Computed values

We ran r2SCAN on HSE06 geometries on an Au-for-Al substitution (AuAl) in alpha-alumina in R3̄c, no. 167 (charge -1, spin 1/2, about C1 symmetry, nucleus: Al with 6 O at 1.84 to 2.01 Å, 2.86 Å from the atom with the most spin) and found that its ²⁷Al nuclear quadrupole coupling constant (NQCC) is 1.72 MHz and its Voronoi atomic spin population ρ is -0.002 electrons. When O on N's site next to Ti on Al's site in wurtzite AlN in P63mc (charge 0, spin 1, about Cs symmetry, nucleus: Al with 4 N at 1.85 to 1.90 Å, 3.19 Å from the atom with the most spin) is calculated with r2SCAN on HSE06 geometries, the ²⁷Al nuclear quadrupole coupling constant (NQCC) is -3.79 MHz and the Voronoi atomic spin population ρ is 0.015 electrons. We ran r2SCAN on HSE06 geometries on a complex of a Ga-for-In substitution and an Al-for-In substitution (GaIn–AlIn) in bixbyite indium oxide (charge +1, spin 1/2, on the In site with 6 O at a mean 2.18 Å and the In site with 6 O at a mean 2.19 Å, about C1 symmetry, nucleus: Al with 6 O at 1.91 to 2.05 Å, part of the defect, 1.96 Å from the atom with the most spin) and found that its ²⁷Al nuclear quadrupole coupling constant (NQCC) is 3.72 MHz and its Voronoi atomic spin population ρ is -0.009 electrons. We ran HSE on Al on Ga's site next to Be on Ga's site in beta-Ga2O3 in C2/m (charge 0, spin 1/2, on the Ga site with 4 O at a mean 1.84 Å and the Ga site with 6 O at a mean 2.00 Å, about C1 symmetry, nucleus: Al with 6 O at 1.88 to 2.00 Å, part of the defect, 4.68 Å from the atom with the most spin) and found that its ²⁷Al nuclear quadrupole coupling constant (NQCC) is 2.33 MHz, its η is 0.18 and its Voronoi atomic spin population ρ is 0.000 electrons. We ran HSE on a complex of substitutional S and substitutional Al (SC–AlC) in cubic diamond (carbon) (charge 0, spin 1/2, about Cs symmetry, nucleus: Al with 6 C at 1.74 to 2.33 Å and 1 S at 2.01 Å, part of the defect, 2.01 Å from the atom with the most spin) and found that its ²⁷Al nuclear quadrupole coupling constant (NQCC) is 29.8 MHz, its η is 0.01, its Voronoi atomic spin population ρ is 0.003 electrons, its p contribution to the site's PAW-sphere spin magnetisation is -0.003 electrons and its d-projected spin magnetization within the atom's PAW sphere is 0.003 electrons.